| crystal | space group | case | theory | formation energy from the elements [eV/atom] |
|---|---|---|---|---|
| Ga3N2 | P-4m2, no. 115 | treated as non-magnetic | r²SCAN | -0.49 |
| In3O4 | C2/c, no. 15 | - | r²SCAN | -1.72 |
| Be4ZrN4 | I4/m, no. 87 | - | r²SCAN | -1.22 |
| Li3Cu3MgNiO8 | R-3m, no. 166 | - | r²SCAN+U | -1.48 |
| ZrSn2Se6 | P2_1/m, no. 11 | - | r²SCAN+rVV10 | -0.78 |
| MgAlSb | R-3m, no. 166 | - | r²SCAN+rVV10 | -0.18 |
| NaTlBr4 | P21/c | - | r²SCAN+rVV10 | -0.97 |
| Sr2SnC3 | C2/m, no. 12 | - | r²SCAN+rVV10 | -0.25 |